DFT results

According to DFT (r2SCAN), a defect pair of lithium at an interstitial site and tin incorporated on the silicon sublattice in alpha-quartz silica (net charge +1 e) has an average Bader charge of 2 Si atoms 4.0 Å from the defect center of 3.23 e.

At the r²SCAN+SOC level, β-PdCu (r²SCAN geometry) shows a product of bulk resistivity and electron mean free path, ρ₀λ, for constant mean free path of 10.1 ×10⁻¹⁶ Ω m².

At the DFT (r2SCAN) level, P at the Σ5 (310)[001] symmetric tilt grain boundary in fcc Cu (substituting on the most open Cu site, one solute atom per 0.81 nm²) (remark: this method missed its lab check) shows a ΔE_seg (bulk Cu substitutional reference, negative = exothermic segregation) of 0.04 eV.

According to RPBE + transition-state theory with r²SCAN vibrations, the Rh adatom on Si-terminated B20 RhSi(111) (ideal cut, lowest-energy termination) (remark: the same calculation in r2SCAN missed its lab check on pure metals' adatoms; this ideal face wouldn't be stable in equilibrium) has a decimal logarithm of the defect diffusivity in cm²/s at 300 °C of -17.2.

At the r²SCAN+rVV10 level, Tb-doped m-Hf0.5Zr0.5O2 (P21/c), 12.5 cat% Tb, with 3.12% compensating O vacancies (fully relaxed Hf14Zr14Tb4O62 supercell, one special quasi-random structure) shows a monoclinic β angle of 98.8 degrees and a V/N_cation of 35.41 Å3.

According to r²SCAN+rVV10//rev-vdW-DF2, adsorbed Ru(PF3)4 on Ru(0001) with preadsorbed N at 3.8 atoms/nm² (periodic surface cell of 1.59 square nanometres) (remark: the same calculation in rev-vdW-DF2 missed its lab check on clean surfaces; an adsorbed state may be short-lived) has a formation energy relative to Ru(s), HF(g), PH3(g) and H2(g) of -10.60 eV and an E_ads − E_ads(clean surface), positive if weaker of 0.49 eV.

According to rev-vdW-DF2, solid Co(C10H20N3S2)3 (C10H20N3S2 has SMILES CCN(CC)C(=S)N=C([S-])N(CC)CC) (molecular solid, P21/c, 4 f.u. per primitive cell) (remark: this method missed its lab check on differences between like compounds; this functional's sublimation energies depend on the pseudopotentials) has an E_sub (no ZPE or thermal corrections) of 264.7 kJ mol⁻¹, an enthalpy of sublimation at 298 K, estimated as the static sublimation energy minus 2RT of 259.8 kJ mol⁻¹, a negative of the intermolecular contribution to the lattice energy (−U_inter) of 292.1 kJ mol⁻¹ and an energy change upon gas-phase geometry optimization of a molecule extracted from the crystal of -27.4 kJ mol⁻¹.

According to B2GP-PLYP-D3(BJ)//ωB97X-D3(BJ), the gas-phase dissociative electron attachment e⁻ + Mo(NtBu)2(NMe2)2 → Mo(NtBu)(NMe2)2 + NtBu⁻ (remark: not checked against measurements; a ground state's spin is unsure) has a minimum energy thermochemically required for the reaction at 0 K of 5.05 eV.

At the binary-encounter-Bethe (BEB) theory on Hartree-Fock orbitals with an ωB97M-V threshold level, gaseous TeEtF (name: ethylfluorotellurium) (remark: not checked against measurements) shows a total ionisation cross section σ_ion for 10 eV electrons of 0.472 Å², a total ionisation cross section σ_ion for 12 eV electrons of 1.12 Å², a total ionisation cross section σ_ion for 15 eV electrons of 2.19 Å², a total ionisation cross section σ_ion for 20 eV electrons of 4.40 Å², a total ionisation cross section σ_ion for 30 eV electrons of 7.71 Å² and a total ionisation cross section σ_ion for 50 eV electrons of 10.4 Å².

At the DFT (r2SCAN) level, a Si dangling bond (backed by two Si and one O) with added F near the interface of SiO2 on Si(001) (model 3) (0.8 angstroms inside the silicon from interface 2) (remark: one site in one model; shallow levels aren't counted; a lower structure may be missing) shows a stable charge state throughout the Si band gap of 0.00 e.

At the rev-vdW-DF2 level, atomic H adsorbed on Mo(110) shows a shortest adsorbate-to-substrate H–Mo bond distance of 1.93 Å.

According to scalar-relativistic LDA, an isolated pair of neutral Hf and Os atoms (lowest electronic state found, relative to the separate atoms) (remark: not checked against measurements; lacks spin-orbit coupling, which matters here) has an interatomic potential at 1.8 Å of -5.590 eV and an interatomic potential at 2 Å of -7.641 eV.

According to r²SCAN-D4//ωB97X-D3(BJ), gaseous Ru(OAc)⁺ (triplet, cation of: (acetato)ruthenium) (remark: the singlet is spin-contaminated, so the true gap is probably about twice this) has an electronic energy of the singlet state with respect to the triplet state of 0.32 eV.

According to r²SCAN+rVV10, Y-doped polar orthorhombic Hf0.5Zr0.5O2 (Pca2₁) with Y on 6.25% of cation sites and charge-compensating vacancies on 1.56% of O sites (+3% biaxially strained (111) film, disorder represented by a single Hf15Zr15Y2O63 SQS, concerted polarization flip along the tetragonal pathway) (remark: the tetragonal structure is distorted) has a mean anion travel with respect to the cation sublattice of 0.432 Å and a mean effective charge of an anion over its switching displacement of -1.94 e.

According to DFT (r2SCAN), an O atom (bonded to 1 In, 1 Ga and 1 Zn; 3.17 Å from the defect) at an O vacancy holding one H (charge +1; as H on metal; the missing O was bonded to 2 In and 2 Zn; nearest metals In at 2.2 Å, Zn at 2.3 Å, Zn at 3.2 Å, In at 3.3 Å and Ga at 3.5 Å) in InGaZnO4 (amorphous, low density, 5.24 g/cm³) (remark: not checked against measurements; a learned potential made the glass; includes a lasting rearrangement of the glass; without the cell's charged background, about 0.2 eV higher per unit of positive charge; with the core hole its sign may differ) has an initial-state contribution to the O 1s binding energy shift from the average over O atoms in the defect-free film of 0.10 eV and an O 1s binding energy shift in the initial-state approximation, relative to the same atom without the defect of 0.00 eV.

According to transition-state theory on r²SCAN+rVV10, the etch step (*N)2SiF2 + COF2(g) → (*N)SiF3 + *N(COF) (COF2 breaking the Si-N back bond; once the site has reacted with 1 HF) on amorphous Si3N4 with surface concentrations [F] = 4.3 nm⁻² and [NH] = 4.3 nm⁻² (Si center, neighbors before reaction F (1.58 Å), F (1.58 Å), N (1.72 Å) and N (1.74 Å), scission of the 1.72 Å bond, 1.16 nm² cell) (remark: this method missed its lab check on barriers; its edge-sharing tetrahedra may be unusually reactive; one patch of a glass that a learned potential made; one site of one small amorphous model; the surface is metastable, as it has a lower form) has a log10 of the reaction rate per free site in s⁻¹ from the gas phase at 1 Torr and 25 °C of -8.0, a log10 of the reaction rate per free site in s⁻¹ from the gas phase at 1 Torr and 250 °C of -4.6, a log10 of the reaction rate per free site in s⁻¹ from the gas phase at 1 Torr and 600 °C of -2.6, a log10(k/s⁻¹) for barrier crossing from the adsorbed state at 25 °C of -4.2, a log10(k/s⁻¹) for barrier crossing from the adsorbed state at 250 °C of 2.1 and a log10(k/s⁻¹) for barrier crossing from the adsorbed state at 600 °C of 5.4.